1. the gas-phase reaction LaCl2I → LaCl2 + I: PBE0-D3(BJ) La-I distance to the leaving ligand in the reactant 2.970 Å, total Wiberg-Mayer bond order to the leaving ligand 1.05, relaxed force constant of the bond that breaks 112 N/m, Bader charge on the leaving ligand in the reactant -0.67 e, electronic dissociation energy to unrelaxed fragments 405 kJ/mol